Computed values

* Nb2O5 [I4/m, no. 87]: HSE06 calculated band gap 3.70 eV [measured: Nb2O5 (amorphous): band gap 3.4 eV]
* GdMgAlO4 [P2_1/c, no. 14]: r²SCAN volume 10.3 Å³/atom
* Hg(NO3)2 [P4_2/nmc, no. 137]: r2SCAN+D4 volume 14.6 Å³/atom
* MgAl2SiN4 [Pc, no. 7]: r2SCAN+rVV10 bulk modulus 201 GPa
* SrCu2ZnSe3 [Pnma], (101) surface: r²SCAN surface energy 0.47 J/m2
* CaGa2O4 [Cmcm, no. 63]: G0W0 from r2SCAN (with r2SCAN's spin-orbit coupling added) calculated least direct gap by G0W0 with spin-orbit coupling 4.97 eV, calculated excess of the least direct gap over the band gap by G0W0 with spin-orbit coupling 0.00 eV
* YMgPO2N2 [Pnma, no. 62]: PBEsol, at the ground state's structure estimated depth of Ce³⁺'s 5d level below the conduction band 0.22 eV
* Lu12Zr11PO41N (30-1) surface [Cm, no. 8]: r²SCAN surface energy 1.16 J/m2